An O atom (bonded to 1 In, 1 Ga and 1 Zn; 3.55 Å from the defect) at an O vacancy (charge 0; the missing O was bonded to 1 In, 1 Ga and 2 Zn; nearest metals In at 1.5 Å, Ga at 1.8 Å, Zn at 2.2 Å, Zn at 2.7 Å and Ga at 3.5 Å) in amorphous InGaZnO<sub>4</sub> cooled from the melt at 3 K/ps was studied in HSE06 on r2SCAN geometries (remark: such values missed their lab check; a learned potential made the glass; includes a lasting rearrangement of the glass), where its NQCC C_Q for ¹⁷O equals 4.45 MHz. wurtzite-structure ZnO containing 16.7 at.% lithium and 16.7 at.% indium relative to total cations (fully relaxed, single Zn<sub>32</sub>Li<sub>8</sub>In<sub>8</sub>O<sub>48</sub> SQS) was studied in PBEsol (remark: the same calculation in r2SCAN+rVV10 missed its lab check; the gap is narrow, which makes responses unsure), where its ion-clamped dielectric constant perpendicular to c equals 5.57 and its extraordinary component of the high-frequency dielectric tensor, E ∥ c equals 5.78. Within RPBE//r2SCAN+rVV10, the reaction AsH3(g) → AsH2* + H* (dissociative adsorption; AsH2 goes to the Si atom and H to the Ge atom) at two bonded surface atoms (bare Si and bare Ge) on otherwise hydrogen-covered silicon (110) surface (surface cell area 1.25 nm²) (remark: not checked against measurements) is found to have an adsorption energy before reaction (negative if bound) of -0.13 eV and a reaction energy relative to the separated reactants of -1.31 eV. The reaction N(surface) + 3/2 Cl2(g) → 3 Cl(surface) + 1/2 N2(g) on rearranged bare (0001) surface of β-Si<sub>3</sub>N<sub>4</sub> after chlorine replaces 2.0 nitrogen atoms per square nanometer in a ratio of 3 Cl to one N (surface unit cell of 1.50 nm²) was studied in RPBE//r2SCAN+rVV10 (remark: not checked against measurements; a rebuilt layer, which a real surface needn't reach; its edge-sharing tetrahedra may be unusually reactive), where its cumulative average reaction energy up to this coverage, starting from zero equals -8.09 eV. aqueous Si-N scission of Si(OH)<sub>3</sub>-N(SiH<sub>3</sub>)<sub>2</sub> (SiN cluster model) by 2 HF (1 M pre-complexed etchant, +3 explicit H2O, associative route) was studied in LC-ωPBE-D3(BJ)/SMD//B3LYP-D4 (remark: this method missed its lab check; in ωB97M-V/SMD it lies below a neighboring minimum, so is no barrier from that side), where its Gibbs energy ΔG of transition state 2 (transfer of hydrogen) relative to the infinitely separated reactants at 25 °C equals 36.7 kJ/mol. Within HSE06, a missing O atom (v<sub>O</sub>) in monoclinic ZrO<sub>2</sub> (charge -1, spin 1/2, on the O site with 4 Zr at a mean 2.21 Å, about C1 symmetry, nucleus: Zr with 6 O at 2.11 to 2.22 Å, 3.31 Å from the atom with the most spin) (remark: hardly checked against measurements for such a metal; much of the isotropic part may be the PAW potential's error; the isotropic part is numerically unsure by about 3 MHz; the orbital term is left out, and may be large; the isotropic part lacks core polarization) is found to have an a<sub>iso</sub>(⁹¹Zr) of 29.9 MHz. Within r2SCAN-D4//PBE0-D3(BJ), the gas-phase reaction AsMeCl2 → AsCl2 + Me is found to have a ΔH<sub>diss</sub>(298 K) of the bond of 241.9 kJ/mol. The C–Si complex (C<sub>O</sub>–Si<sub>Hf</sub>) in baddeleyite-type HfO<sub>2</sub> (charge +3, at a 3-fold site of O, C1 symmetry, atom: the defect's Si, with 4 O and 1 C as neighbours) was studied in r2SCAN, where its maximum eigenvalue of the atom's 3×3 on-site Hessian block (all other atoms frozen) equals 40.8 eV/Å², its on-site force constant along the intermediate principal axis (all other atoms fixed) equals 29.5 eV/Å² and its minimum principal value of the onsite force-constant tensor Φ<sub>ii</sub> (all other atoms clamped) equals 20.8 eV/Å². The reaction C4H10O3P* + H* → C4H10 + HO3P* at a full inhibitor layer of butylphosphonic acid (bound by BuPO3H2 + OH* → PC4H10O3* + H2O; 3.4 per nm²) on a-SiO<sub>2</sub> slab with 4.1 surface OH per nm² (1.45 nm² surface unit cell) was studied in transition-state theory on ωB97M-V//r2SCAN+rVV10 (remark: r2SCAN+rVV10 missed its lab check on layers' densities and losses; one patch of a glass that a learned potential made; the slab has a lower form; with estimated vibrations), where its log10 of the forward rate constant in s⁻¹ at 250 °C equals -20.2. A native C interstitial (C<sub>i</sub>) in C (Fd-3m) (energetically preferred configuration in each charge state) was studied in DD-r2SCAN (remark: the spin is unsure), where its acceptor ionization energy (0/-) equals 4.47 eV, its ∂(ε(0/-1) − E<sub>VBM</sub>)/∂P equals 2 meV/GPa and its pressure coefficient of the energy separation from the (0/-1) level up to the CBM equals 4 meV/GPa. Within a collision-limit estimate on r2SCAN-D4//PBE0-D3(BJ), the gas-phase reaction Zr(NMe2)(OiPr)3 → Zr(NMe2)(OiPr)2 + OiPr (remark: not checked against measurements) is found to have an upper-limit estimate of log10(k<sub>∞</sub> / s⁻¹) at T = 200 °C of -30.1, an upper-limit estimate of log10(k<sub>∞</sub> / s⁻¹) at T = 300 °C of -21.3 and an upper-limit estimate of log10(k<sub>∞</sub> / s⁻¹) at T = 400 °C of -15.1. Within RPBE//rev-vdW-DF2, the reaction CH2NCH* → CHNCH* + H* on Si-terminated CoSi2(111) is found to have an E<sub>TS</sub> − E<sub>IS</sub>, with the adsorbed reactant as initial state of 0.45 eV.